Calculated properties

Compound & Space group & System & Theory & Remark & Result \\
\hline
gas-phase reaction Ir(allyl)(C2H4)2 → Ir(C2H4)2 + allyl & - & - & a collision-limit estimate on CCSD(T)//PBE0-D3(BJ) & not checked against measurements; the program warned about an electronic state & log10 of an upper bound on the high-pressure rate constant in s⁻¹ at 400 °C -1.9 \\
monoclinic gallium sesquioxide & - & nitrogen substitutional on oxygen adjacent to a lithium substitutional on gallium, charge 0, spin 1/2, on the O site with 3 Ga at a mean 1.91 Å and the Ga site with 6 O at a mean 2.00 Å, about C1 symmetry, nucleus: N with 1 O at 1.36 Å and 2 Ga at 1.94 to 2.11 Å, part of the defect and with the most spin & PBEsol on HSE06 geometries & - & isotropic ¹⁴N hfcc 23.8 MHz; axial part b of the ¹⁴N hyperfine interaction (A∥ = a_iso + 2b) 34.0 MHz; ¹⁴N nuclear quadrupole coupling constant -4.61 MHz; net unpaired spin inside the atomic Voronoi polyhedron 0.655 electrons \\
volume diffusion of Ag in fcc Ir & - & - & DFT-PBEsol & the same calculation in r2SCAN missed its lab check & ΔE_sub of Ag relative to the most stable Ag state there 0.00 eV; excess energy of the Ag_Ir–V_Ir defect complex over the most favorable Ag state there 1.69 eV \\
cubic Y2O3 & Ia-3 & Ca on Y's site next to Hf on Y's site, charge +1, spin 1/2, on the Y site with 6 O at a mean 2.28 Å and the Y site with 6 O at a mean 2.28 Å, about C1 symmetry, nucleus: O with 3 Y at 2.30 to 2.53 Å and 1 Ca at 2.51 Å, with the most spin & DFT-HSE06 & - & principal component of A(¹⁷O) with the smallest absolute value 79.4 MHz; intermediate-magnitude principal value of the ¹⁷O hyperfine tensor 80.7 MHz; ¹⁷O principal hyperfine coupling constant (largest in magnitude) -268 MHz; core spin-polarisation contribution to A_iso(¹⁷O) 98.9 MHz \\
initially bare CoSi2(111), ending in a Si-Co-Si trilayer, after adsorbing 8.2 Br per nm² & - & reaction 1/2 Br2(g) → Br(surface), 1.10 nm² cell & rev-vdW-DF2//r2SCAN+rVV10 & not checked against measurements & ΔEr averaged over coverage from 0 to this value -1.68 eV; interval-averaged reaction energy (coverage from 3.6/nm² to the current coverage) -1.73 eV \\
reconstructed F-terminated a-Al₂O₃ surface & - & one impact of a neutral 35 eV Ar atom, normal incidence, aim point 0.1 Å from the highest-lying Al, line–atom distances 0.84 Å (F, 1.3 Å above top) and 0.10 Å (Al, at top), 0 K slab & r2SCAN molecular dynamics & one trajectory, not a mean; a learned potential made the glass & max. recoil KE of any F slab atom 16.31 eV \\
amorphous In-Zn oxide (In:Zn = 1:1) & - & O atom (bonded to 2 In and 3 Zn; to 2 In and 2 Zn without the defect; 3.10 Å from the defect) at interstitial H (charge +1; as a hydroxyl; nearest metals In at 2.6 Å, In at 2.7 Å, In at 2.8 Å, Zn at 3.0 Å and In at 3.1 Å) & DFT-r2SCAN & not checked against measurements; a learned potential made the glass; without the cell's charged background, about 0.2 eV higher per unit of positive charge; with the core hole its sign may differ & O 1s BE shift (initial state only) vs. mean O BE of the defect-free film 0.09 eV; ΔEB(O 1s, initial state) with respect to the same site in the defect-free cell 0.17 eV \\
Si(110) with a single hydrogen atom chemisorbed on each first-layer silicon atom & - & etch step (*Si)SiF3 + HF(g) + NH3(g) → *SiH + NH3(g) + SiF4(g) (HF breaking the last Si-Si back bond, with NH3 as the proton's relay; once the site has reacted with 2 HF), in-plane cell area of 1.25 nm² & HSE06-D3(BJ)//r2SCAN+rVV10 with a ωB97M-V cluster correction & r2SCAN+rVV10 missed its lab check on barriers & E(TS) − E(adsorbed reactants) 0.51 eV \\
borophosphosilicate glass (Si₂₈B₆P₄O₇₅, B:P:Si = 3:2:14) & - & reaction Si-O + H2S → Si-SH + H-O of one molecule with one Si-O bond, r(Si–O) = 1.66 Å, θ(Si–O–P) = 123°, one bond selected for low ETS, attacked Si CN = 4 (O), leaving O CN = 1 (P) + 1 (Si) & PBE0-D3(BJ) on r2SCAN+rVV10 geometries & the glass is a bond-switching model & theoretical band gap at Γ of the host cell before the molecule is added 7.81 eV; theoretical supercell band gap at Γ with the unreacted molecule nearby 5.96 eV; theoretical Eg (Γ point, TS) 7.31 eV; theoretical cell bandgap at the Γ point after the reaction 6.70 eV \\
N₂H₄/hexagonal La₂O₃(0001) (clean) & - & 0.83 intact molecules per nm² & r2SCAN+rVV10 & - & shortest interfacial N-La bond, adsorbate N to substrate La 2.72 angstrom; N-H(ads)···O hydrogen bond length (shortest, H···O) 2.02 angstrom; largest Δd(N-H) on adsorption 0.006 angstrom; largest change in N–N bond distance upon adsorption 0.001 angstrom \\
metathesis reaction Zr(CH₃)Cl₃ + Al(CH₃)₃ → Zr(CH₃)₂Cl₂ + Al(CH₃)₂Cl in the gas phase & - & - & collision-limit rate theory on ωB97M-V//ωB97X-D3(BJ) & not checked against measurements; no saddle was found, and the real rate may be far lower & log10 of an upper limit on the reaction probability per collision at 100 °C in the high-pressure limit -2.5; log10 of an upper limit on the reaction probability per collision at 200 °C in the high-pressure limit -1.8; log10 of an upper limit on the reaction probability per collision at 300 °C in the high-pressure limit -1.3; log10 of an upper limit on the reaction probability per collision at 400 °C in the high-pressure limit -1.0 \\
the transition state for diffusion of F into the stepped Mo(321) surface & - & the most weakly bound atom of an adsorbed layer of 10.8 F atoms/nm² (6 per cell), with the others left on the surface, between its most stable site on the surface and that up to 2.15 Å deep & rev-vdW-DF2 & - & largest F-induced displacement of a host atom (all F atoms in the cell combined) 0.84 angstrom; substrate distortion energy E_dist per cell from all fluorine atoms combined 3.11 eV \\